Simulation summary

| crystal | case | functional | remark | change in the electron barrier on polarization switching (pointing away from the electrode minus toward it) [eV] |
|---|---|---|---|---|
| a shorted capacitor of polar (Pca21) Hf0.5Zr0.5O2 (001) between Mo(001) electrodes | 8 cation planes thick, ordered alloy, bcc Mo strained to fit the film, abrupt single-domain model, polarization counted from cubic fluorite | PBEsol with a finer k-mesh on r²SCAN+rVV10 geometries | the same calculation in r2SCAN+rVV10 missed its lab check; the electrode is strained by up to 5.6%; includes any change in the interface's bonding | -0.26 |